Pd4Pt7Cu (P-3m1) by r²SCAN -> Pt–Cu nearest-neighbor distance 2.62 Å, distance between nearest palladium atoms 2.75 Å, distance between nearest platinum atoms 2.75 Å
orthorhombic Cu₂AuGa (Pmmn, orthorhombic) by r²SCAN -> distance between nearest copper atoms 2.58 Å, Cu–Ga nearest-neighbor distance 2.58 Å, Au–Ga nearest-neighbor distance 2.69 Å
monoclinic CaMg₃Pt₂ (C2/m, monoclinic) by r²SCAN -> Mg–Pt nearest-neighbor distance 2.54 Å, Ca–Pt nearest-neighbor distance 3.25 Å
rhombohedral V₂Rh₂C (R-3m, rhombohedral) by r²SCAN -> V–C nearest-neighbor distance 1.99 Å, V–Rh nearest-neighbor distance 2.59 Å
triclinic RuAs₃ (P-1, triclinic) by r²SCAN -> Ru–As nearest-neighbor distance 2.40 Å, distance between nearest arsenic atoms 2.41 Å
Pd8PtAl2 (C2/m) by r²SCAN -> Pd–Al nearest-neighbor distance 2.53 Å, Pd–Pt nearest-neighbor distance 2.64 Å
rhombohedral Na₄NiMn₃S₈ (R-3m, rhombohedral) by r²SCAN -> Mn–S nearest-neighbor distance 2.42 Å, Ni–S nearest-neighbor distance 2.45 Å, Na–S nearest-neighbor distance 2.78 Å
E-type Ho₂Si₂O₇ (Pnma, orthorhombic) by r²SCAN -> Si–O nearest-neighbor distance 1.61 Å, Ho–O nearest-neighbor distance 2.20 Å
tetragonal NiSn₄ (P4/mmm, tetragonal) by r²SCAN -> Ni–Sn nearest-neighbor distance 2.70 Å
triclinic Cu₄Au₃Ga₄ (P1, triclinic) by r²SCAN -> Au–Ga nearest-neighbor distance 2.55 Å, Cu–Ga nearest-neighbor distance 2.56 Å, Cu–Au nearest-neighbor distance 2.65 Å
hexagonal CaZnGa (P6₃/mmc, hexagonal) by r²SCAN -> Zn–Ga nearest-neighbor distance 2.58 Å, Ca–Ga nearest-neighbor distance 3.12 Å, Ca–Zn nearest-neighbor distance 3.15 Å
ScPd6Sn2 (C2/m) by r²SCAN -> Pd–Sn nearest-neighbor distance 2.67 Å, Sc–Pd nearest-neighbor distance 2.67 Å
monoclinic TlSnBr₂F (P2₁/m, monoclinic) by r2SCAN+rVV10 -> Sn–F nearest-neighbor distance 2.05 Å, Tl–F nearest-neighbor distance 2.82 Å, Sn–Br nearest-neighbor distance 2.94 Å
CeSb3S6 (P21/m) by r2SCAN+rVV10 -> Sb–S nearest-neighbor distance 2.45 Å, Ce–S nearest-neighbor distance 2.88 Å
tetragonal RbTl₂PaF₈ (I-4m2, tetragonal) by r²SCAN -> Pa–F nearest-neighbor distance 2.22 Å, Rb–F nearest-neighbor distance 2.83 Å, Tl–F nearest-neighbor distance 2.83 Å
tetragonal ScMnPd₁₄ (P4/mmm, tetragonal) by r²SCAN -> Mn–Pd nearest-neighbor distance 2.76 Å, distance between nearest palladium atoms 2.76 Å, Sc–Pd nearest-neighbor distance 2.77 Å
monoclinic NiScF₅ (C2/c, monoclinic) by r2SCAN+U -> Ni–F nearest-neighbor distance 1.96 Å, Sc–F nearest-neighbor distance 1.96 Å
monoclinic Sr₉Co₂Mn₅O₂₁ (C2/c, monoclinic) by r2SCAN+U -> Mn–O nearest-neighbor distance 1.82 Å, Co–O nearest-neighbor distance 2.12 Å, Sr–O nearest-neighbor distance 2.40 Å
trigonal Ba₂RhZn₆ (P-3m1, trigonal) by r²SCAN -> Rh–Zn nearest-neighbor distance 2.52 Å, Ba–Zn nearest-neighbor distance 3.36 Å
orthorhombic CuPd₂S₄ (Cmmm, orthorhombic) by r²SCAN -> Cu–S nearest-neighbor distance 2.25 Å, Pd–S nearest-neighbor distance 2.37 Å
YbRe2O8 (P-3m1) by r2SCAN+rVV10 -> Re–O nearest-neighbor distance 1.71 Å, Yb–O nearest-neighbor distance 2.27 Å
tetragonal HfIn₂Ga (I4/mmm, tetragonal) by r²SCAN -> Hf–Ga nearest-neighbor distance 2.89 Å, distance between nearest indium atoms 2.89 Å
Li4Y3NpSe8 (R-3m) by r²SCAN -> Li–Se nearest-neighbor distance 2.82 Å, Y–Se nearest-neighbor distance 2.86 Å, Np–Se nearest-neighbor distance 2.92 Å
tetragonal BaCuAgSb₂ (P4/nmm, tetragonal) by r2SCAN+rVV10 -> Cu–Sb nearest-neighbor distance 2.61 Å, Ag–Sb nearest-neighbor distance 2.85 Å, Ba–Sb nearest-neighbor distance 3.56 Å